compound; symmetry; case; method; remark; result
2H-aluminum nitride; -; substitutional Zr on the Al site (Zr_{Al}), defect conc. 1E20/cm3, q = -1, 2 unpaired e⁻, directional avg., excl. free-carrier scattering; r2SCAN + T-matrix and Boltzmann transport; "this method missed its lab check on dopants that give free carriers; the defect's scattering is probably a little low; leaves out scattering by the defect's spin or reorientation"; LTC at room temperature with the defect modelled solely by changes in interatomic force constants 150 W/(m·K)
4H-silicon carbide; P6₃mc; substitutional Na on the C site (Na_{C}), 4H polytype, C(h) site, +2 charge state, 1 unpaired electron, off-site Na akin to an interstitial adjacent to a vacancy, 1×10^20 cm⁻³ defects, no phonon–carrier scattering, directional average; PBEsol (partly with r2SCAN force constants) + T-matrix and Boltzmann transport; "the same calculation in r2SCAN missed its lab check on dopants that give free carriers; the defect's scattering is probably a little low; leaves out scattering by the defect's spin or reorientation; may not be converged in the phonon mesh; from a small supercell, whose images affect the defect strongly; rough, as a distortion around the defect is nearly unstable; sensitive to a small gap between the defect's levels"; LTC at room temperature with the defect modelled solely by changes in interatomic force constants 134 W/(m·K)
wurtzite indium nitride; P6₃mc; Fe interstitial (Feᵢ), defect charge +2, spin moment 4 μ_B, concentration 1·10²⁰ cm⁻³, neglecting scattering by free electrons and holes; PBEsol (partly with r2SCAN force constants) + T-matrix and Boltzmann transport; "the same calculation in r2SCAN missed its lab check on dopants that give free carriers; the defect's scattering is probably a little low; leaves out scattering by the defect's spin or reorientation; the host's gap nearly or wholly closes in this functional"; "κ_L (⊥ c, 300 K) 50.5 W/(m·K); c-axis lattice thermal conductivity κ_L at room temperature 51.5 W/(m·K)"
α-aluminum oxide; -; substitutional Zr on the Al site (Zr_{Al}), charge-neutral paramagnetic centers with 1 unpaired electron, N_def = 1×10^20 cm^-3; r2SCAN + T-matrix and Boltzmann transport; "this method missed its lab check; leaves out scattering by the defect's spin or reorientation"; "κ_L (⊥ c, 300 K) 27.2 W/(m·K); c-axis lattice thermal conductivity κ_L at room temperature 27.3 W/(m·K)"